1. shorted FeCAP made of (001)-oriented Pca21 Hf0.5Zr0.5O2 and W(110) electrodes, 8 cation planes thick, ordered alloy, bcc W strained to fit the film, abrupt single-domain model, polarization counted from cubic fluorite, with Y in place of all the outermost cations and 1/2 O removed for each outermost cation at its top interface, polarized toward the top interface, planes counted from the interface that the polarization points away from: r2SCAN+rVV10 (remark: not checked against measurements) average Bader charge of the cations in cation plane 7 2.65 e, average Bader charge of the cations in cation plane 8 2.02 e
2. (0001)-oriented wurtzite-type Ga0.67Sc0.33N between Mo-terminated MoN(0001) electrodes at zero bias, 8 cation planes thick, ordered alloy with zigzag chains of the rarer cation, NiAs-type MoN strained to fit the film, single domain, planes counted from the interface that the polarization points away from: r2SCAN+rVV10 (remark: not checked against measurements; an interface reacted) average Bader charge of the cations in cation plane 7 1.30 e, average Bader charge of the cations in cation plane 8 0.48 e
3. shorted MIM capacitor with a wurtzite AlN(0001) dielectric and Cu(111) electrodes, 8 cation monolayers numbered in the direction of the polarization, single-domain state, abrupt contacts to face-centred cubic Cu strained onto the film: r2SCAN+rVV10 (remark: not checked against measurements) average Bader charge of the cations in cation plane 7 2.41 e, average Bader charge of the cations in cation plane 8 2.27 e
4. short-circuited MoSi2(110)/wurtzite AlN(0001)/MoSi2(110) capacitor, 8 cation planes thick, tetragonal MoSi2 strained to fit the film, abrupt single-domain model, polarized from bottom to top, with one N moved from the film's outermost layer into the electrode at the top interface, one per 75 Å², neutral cell, planes counted from the interface that the polarization points away from: r2SCAN+rVV10 (remark: not checked against measurements; an electrode reconstructed) average Bader charge of the cations in cation plane 7 2.39 e, average Bader charge of the cations in cation plane 8 2.10 e
5. (001)-oriented polar orthorhombic Hf0.5Zr0.5O2 (space group Pca2_1) between short-circuited titanium-terminated TiN(111) electrodes, 8 cation planes thick, ordered alloy, rock-salt TiN strained to fit the film, abrupt single-domain model, polarization counted from cubic fluorite, polarized from bottom to top, with one O vacancy between cation planes 4 and 5 from the bottom, on a site that is fourfold in the bulk, one per 79 Å², neutral cell, planes counted from the interface that the polarization points away from: r2SCAN+rVV10 (remark: not checked against measurements; the film became distorted at an interface) average Bader charge of the cations in cation plane 7 2.54 e, average Bader charge of the cations in cation plane 8 1.96 e
6. shorted SrRuO3(001)/BaTiO3(001)/SrRuO3(001) MFM stack (tetragonal P4mm ferroelectric, RuO2 electrode termination), 17 cation planes thick, ending in BaO, cubic perovskite SrRuO3 strained to fit the film, abrupt single-domain model, with La in place of all the outermost cations at its top interface, polarized away from the top interface, planes counted from the interface that the polarization points away from: r2SCAN+rVV10 (remark: not checked against measurements) average Bader charge of the cations in cation plane 7 1.56 e, average Bader charge of the cations in cation plane 8 2.29 e, average Bader charge of the cations in cation plane 9 1.56 e, average Bader charge of the cations in cation plane 10 2.29 e, average Bader charge of the cations in cation plane 11 1.56 e, average Bader charge of the cations in cation plane 12 2.29 e
7. short-circuited VN(001)/KNbO3(001)/VN(001) heterostructure with KNbO3 in the tetragonal P4mm phase, 17 cation planes thick, ending in NbO2, rock-salt VN strained to fit the film, abrupt single-domain model, planes counted from the interface that the polarization points away from: r2SCAN+rVV10 (remark: not checked against measurements) average Bader charge of the cations in cation plane 7 2.84 e, average Bader charge of the cations in cation plane 8 0.83 e, average Bader charge of the cations in cation plane 9 2.84 e, average Bader charge of the cations in cation plane 10 0.83 e, average Bader charge of the cations in cation plane 11 2.84 e, average Bader charge of the cations in cation plane 12 0.83 e
8. shorted MIM capacitor with a wurtzite GaN(0001) dielectric and Rh(111) electrodes, 8 cation monolayers numbered in the direction of the polarization, single-domain state, abrupt contacts to face-centred cubic Rh strained onto the film: r2SCAN+rVV10 (remark: not checked against measurements) average Bader charge of the cations in cation plane 7 1.61 e, average Bader charge of the cations in cation plane 8 1.36 e